Benchmark for vacancy-ordered double perovskite Rb2PtBr6

Lattice constant a: calculated: HSE06 10.67 Å; PBE 10.75 Å; PBEsol 10.37 Å | lab: 10.41 Å (K2PtCl6 type, cubic, X-ray powder diffraction)